DFT results

Q: What does r²SCAN+U+rVV10 give for CuBeF$_4$ [P2$_1$/c, #14]?
A: The energy of formation is -2.66 eV per atom.

Q: What does HSE06+D3 give for Te$_2$Se [R3m, #160]?
A: The energy of formation is 0.08 eV per atom.

Q: What does r²SCAN+U give for TiTaO$_4$ [C2, #5]?
A: The energy of formation is -3.19 eV per atom.

Q: What does r2SCAN give for Zr3AlN [Cmcm]?
A: The energy of formation is -1.09 eV per atom.